Simulation summary

With DFT-PBE, we obtain for a (0001)-oriented film of Li (elemental lithium) (about 10 Å thick) a calculated band gap of 0.00 eV. Calculations on Mg2AsI (11-20) in P3m1, No. 156 (4.1 Å film) with HSE06@PBE yield a calculated band gap of 2.10 eV. Calculations on Al2InGaTe4 in I222, No. 23 with AM05 yield a calculated band gap of 0.00 eV. With hybrid DFT (HSE06), we obtain for the (11-20) surface of ScAlN2 in R3m (11.5 Å film) a calculated band gap of 2.89 eV.